Compound & System & Method & Distance from N to its nearest bonded Ga neighbour [Å] & Longest N–Ga bond length [Å] & Substrate–adsorbate bond distance d(N–C) [Å] \\
\hline
bare GaN (10$\bar{1}$0) substrate & surface N atom (bonded to 3 Ga, and to C of the adsorbate; level with the adsorbate-free surface's top heavy atom) beside intact adsorbed C2H4, coverage 1.01 per nm² & r2SCAN+rVV10 & 1.91 & 2.02 & 1.52 \\